crystal	symmetry	system	method	result
Ca2Li2SeTeF2	P4mm	-	DFT-HSE06	lowest optical-branch frequency at the BZ center (negative for an imaginary mode) 78.53 cm^-1
PbHg₂ZnSe₄	Pm, no. 6	-	DFT-r2SCAN	lowest optical-branch frequency at the BZ center (negative for an imaginary mode) 11.85 cm^-1
VPd₂Pt	P4/mmm, no. 123	-0.8% biaxial strain in the (100) plane	DFT-HSE06	lowest optical-branch frequency at the BZ center (negative for an imaginary mode) 122.9 cm^-1
TaPt	Cmcm	+1.5% biaxial strain in the (010) plane	DFT-r2SCAN	lowest optical-branch frequency at the BZ center (negative for an imaginary mode) 77.47 cm^-1
stannite Cu₂CdSnTe₄	-	+0.75% uniaxial strain along [100]	DFT-r2SCAN	lowest optical-branch frequency at the BZ center (negative for an imaginary mode) 44.00 cm^-1
MgCaScIn	F-43m, no. 216	-	DFT-PBEsol	lowest optical-branch frequency at the BZ center (negative for an imaginary mode) 124.3 cm^-1; λep 0.130; electron mean free path at 300 K 13.18 nm
PdCu4Sb	F-43m	-	DFT-PBEsol	lowest optical-branch frequency at the BZ center (negative for an imaginary mode) 39.10 cm^-1
RbNa2Sc3Se6	Cm	-	PET-OMat-S (machine-learned potential)	lowest optical-branch frequency at the BZ center (negative for an imaginary mode) 75.16 cm^-1
TiVSn₂O₈	Immm, no. 71	-	DFT-r2SCAN	lowest optical-branch frequency at the BZ center (negative for an imaginary mode) -42.83 cm^-1
ordered Cd₀.₅Hg₀.₅Te	Pmn2₁, no. 31	at 1 GPa	DFT-PBEsol	lowest optical-branch frequency at the BZ center (negative for an imaginary mode) 19.18 cm^-1
Ga₂B₂P₃Sb	R3m, no. 160	-	DFT-PBEsol	lowest optical-branch frequency at the BZ center (negative for an imaginary mode) 66.70 cm^-1
Mg2NbN3	C2/c	-	DFT-r2SCAN	lowest optical-branch frequency at the BZ center (negative for an imaginary mode) 132.2 cm^-1; lattice thermal conductivity at 300 K, averaged over x, y and z 21.23 W/(m K); average lattice thermal conductivity of the isotopically pure crystal at 300 K 21.50 W/(m K)